r2SCAN run on RbSrSb (Pnma, orthorhombic) finished: r2SCAN gap without the coupling = 1.91 eV
r2SCAN run on Na3AlTe3 (P21/c) finished: r2SCAN gap without the coupling = 2.55 eV
r2SCAN run on LiMgInO3 (Imm2, orthorhombic) finished: r2SCAN gap without the coupling = 3.30 eV
r2SCAN run on scheelite-type rubidium perrhenate finished: r2SCAN gap without the coupling = 4.73 eV
r2SCAN run on SrTeO3·H2O (P2_1/c, monoclinic) finished: r2SCAN gap without the coupling = 4.32 eV
r2SCAN run on WTe3O12 (P2, monoclinic) finished: r2SCAN gap without the coupling = 2.48 eV
r2SCAN run on BaZrGe3O9 (P-6c2) finished: r2SCAN gap without the coupling = 4.45 eV
r2SCAN run on indium monosulfide (C2/m, monoclinic) finished: r2SCAN gap without the coupling = 1.41 eV [measured: InS (orthorhombic, Pnnm): band gap = 2.07 eV (4.2 K)]